Simulation summary

- individual Bi adatom at the Rh(111) B-step with triangular microfacets: RPBE (remark: the same calculation in r2SCAN+rVV10 missed its lab check on barriers) hopping barrier on the upper terrace 0.174 eV, hopping barrier along the step's foot 0.492 eV, barrier for descending the step by a hop, from its upper edge 0.588 eV, Ehrlich-Schwoebel barrier by a hop (descent saddle less terrace saddle) 0.507 eV, barrier for descending the step by exchange, from its upper edge 0.597 eV, Ehrlich-Schwoebel barrier by exchange (descent saddle less terrace saddle) 0.516 eV